{"formula": "tetragonal SiS2", "sg": "I-42d", "case": "(110) surface, 11.4 Å film", "xc": "TPSS", "ionization potential [eV]": 6.86}
{"formula": "cubic YRh3C", "sg": "#221", "case": "neutral C monovacancy, 40-atom host supercell", "xc": "r²SCAN", "remark": "doubtful: the moment doesn't fit the electron count, so bands are partly filled on this k-mesh", "net spin moment of the cell [μB]": 1.071, "largest spin moment on one atom [μB]": 0.064}
{"formula": "monoclinic ordered InP0.2As0.6Sb0.2", "sg": "#8", "case": "neutral In monovacancy (site 4 of 5), 30-atom supercell, referenced to the pure elements", "xc": "GGA-PBE", "remark": "doubtful: it includes the strain energy of another functional's geometry", "formation energy [eV]": 2.39}
{"formula": "SrCaTi2O6", "sg": "I-42m", "xc": "HSE", "computed smallest direct gap [eV]": 3.632}
{"formula": "tetragonal YScInN3", "sg": "#107", "xc": "GGA-PBEsol", "elastic constant C13 [GPa]": 121.1, "elastic constant C33 [GPa]": 276.2, "elastic constant C44 [GPa]": 116.7, "Poisson's ratio (Hill average)": 0.242, "longitudinal speed of sound in a polycrystal [km/s]": 7.193, "transverse speed of sound in a polycrystal [km/s]": 4.196}
{"formula": "ZrO2", "sg": "P42/nmc", "case": "(100) surface, 9.0 Å film", "measured": "ZrO2 (tetragonal, P42/nmc): smallest direct gap = 5.87 eV (film, nanostructure, 5 nm layers in Al2O3 nanolaminate, Al2O3 absorption subtracted, optical transmission and reflection)", "xc": "WC", "computed smallest direct gap [eV]": 3.129}
{"formula": "Ga2AlPAs2", "sg": "I-4m2", "case": "(100) surface, 4.0 Å film", "xc": "GGA-PBEsol", "ionization potential [eV]": 5.44}
{"formula": "MnP-type PtGe (001)", "case": "9.1-Å-thick slab", "xc": "DFT-LDA", "density of states within about 0.2 eV of the Fermi level [states/eV per atom]": 0.445}
{"formula": "MgZn2Te3", "sg": "Imm2", "case": "(100) surface, 4.4 Å film", "xc": "r²SCAN", "ionization potential [eV]": 5.80}
{"formula": "ordered W0.5Mo0.5Se2", "case": "P-for-Se substitution (next to 2 Mo and 1 W) in a sheet, 1 in every 24 substituted", "xc": "GFN1-xTB (tight binding)", "computed widest gap near the Fermi level [eV]": 1.595, "computed gap between filled and empty levels [eV]": 0.000}
{"formula": "rhombohedral GeCrTe3", "sg": "#148", "case": "sheet, 1-layer", "xc": "PBE+D3(BJ)", "cleavage energy [J/m²]": 0.44}
{"formula": "manganosite (MnO)", "case": "(001) face, 4.3-Å-thick slab", "xc": "vdW-DF-C09", "remark": "not the ground state", "net magnetic moment [μB per atom]": 2.38}
{"formula": "orthorhombic NbWCSi", "sg": "#25", "case": "N-for-C substitution, 12.5% N substitution", "xc": "GGA-PBE", "density of states within about 0.4 eV of the Fermi level [states/eV per atom]": 0.423}
{"formula": "tetragonal ordered CuGa0.5Al0.5S2", "sg": "#82", "case": "neutral Al monovacancy, 32-atom host supercell", "xc": "GGA-PBE", "mean outward shift of the defect site's first shell of neighbours [Å]": -0.046, "largest shift of a host atom [Å]": 0.161}
{"formula": "IrCuAl4", "sg": "R-3m", "case": "(11-20) surface, 4.1 Å film", "xc": "GGA-PBE", "mean distance to the nearest neighbour [Å]": 2.460, "distance between the film's outermost nuclei [Å]": 2.092, "shortest distance between two atoms [Å]": 2.415}
{"formula": "CrB-type MoB (001)", "case": "6.1-Å-thick slab", "xc": "GGA-PBEsol", "surface energy [J/m²]": 3.83}
{"formula": "rhombohedral ordered Sc0.25In0.25Al0.5N (11-20)", "sg": "#166", "case": "4.6-Å-thick slab", "xc": "LAK", "work function [eV]": 4.60}
{"formula": "Ga3P2As", "sg": "Imm2", "case": "(010) surface, 17.8 Å film", "xc": "revPBE", "electron affinity [eV]": 3.89}
{"formula": "orthorhombic GaAl2N3 (100)", "sg": "#36", "case": "9.4-Å-thick slab", "xc": "GGA-PBEsol", "ionization potential [eV]": 5.92}
{"formula": "cubic Sr2TiSnO6", "sg": "#225", "xc": "MACE-MPA-0 (machine-learned potential)", "formation energy [eV per atom]": -2.82}
{"formula": "Mg2Zn2SSe3", "sg": "P3m1", "case": "Al substituting for Zn (next to 4 Se), 12.5% Al", "xc": "r²SCAN", "remark": "doubtful: the moment doesn't fit the electron count, so bands are partly filled on this k-mesh", "net spin moment of the cell [μB]": 0.558, "largest spin moment on one atom [μB]": 0.045}
{"formula": "alpha-MoO3", "case": "sheet, 1-layer", "measured": "MoO3 (Pnma): ionisation energy = 9.5 eV", "xc": "optB88-vdW", "ionization potential [eV]": 8.74}
{"formula": "FePt2Ni", "sg": "P4/mmm", "case": "Ga substituting for Ni, 1 in 8", "xc": "SevenNet-l3i5 (machine-learned potential)", "remark": "not the ground state", "substitution energy [eV]": -0.71}
{"formula": "monoclinic ordered Na0.5Li0.5Ta0.5Nb0.5O3", "sg": "#5", "case": "neutral O monovacancy (site 3 of 3), 30-atom supercell, referenced to the pure elements", "xc": "SevenNet-l3i5 (machine-learned potential)", "formation energy [eV]": 5.55}